Simulation summary

DFT-HSE06 gives AuSb3O6 (space group P2/m, no. 10) (at 5 GPa) a calculated smallest direct gap of 1.748 eV.